First-principles data

| compound | case | method | remark | result |
|---|---|---|---|---|
| N2H4* → NH2NH* + H* on Ru(0001) precovered with 1.3 dmbd nm⁻² | 1.59 nm² cell, dmbd: 2,3-dimethylbutadiene | harmonic transition-state theory on RPBE//rev-vdW-DF2 | any barrier to entering the layer is left out | log10 of the reactive uptake coefficient at 300 °C, excluding site blocking by the layer -6.3 |
| reaction Rh(EtCp)(chd)* → Rh(EtCp)* + chd* on Rh(211) precovered with 7.9 NH per nm² | 1.78 nm² cell, chd: 1,3-cyclohexadiene | harmonic transition-state theory on r2SCAN+rVV10//rev-vdW-DF2 | the same calculation in rev-vdW-DF2 missed its lab check on clean surfaces' barriers; any barrier to entering the layer is left out; the slab's lower magnetic state isn't used; may be too fast, as any rise to the separated fragments isn't counted | log10 of the reactive uptake coefficient at 300 °C, excluding site blocking by the layer -0.3 |
| reaction MoO2(acac)2* → MoO2(acac)* + acac* on Mo(110) precovered with 24.0 B per nm² | 1.75 nm² cell, acac: acetylacetonate | harmonic transition-state theory on rev-vdW-DF2 | this method missed its lab check on clean surfaces' barriers; the search may have missed a lower arrangement of the layer; the saddle is mainly another motion than the bond's breaking; may be too fast, as any rise to the separated fragments isn't counted | log10 of the reactive sticking probability at 300 °C 0.0 |